Computed values

r2SCAN+rVV10 run on amorphous Al2O3 with 7.2 OH per nm², MoO2Cl2 adsorbed on a full inhibitor layer of dichlorodimethylsilane (bound by SiMe2Cl2 + H* → SiC2H6Cl* + HCl; 3.6 per nm²), 1.11 nm² cell (remark: one patch of a glass that a learned potential made; the slab has a lower form) finished: closest Mo···Cl contact, Mo of the molecule to Cl of an inhibitor = 3.41 Å, vertical position of the precursor's Mo atom relative to the topmost non-hydrogen atom of the unperturbed layer, positive above = 2.1 Å, net molecular charge in the adsorbed state (Bader partitioning) = -0.02 e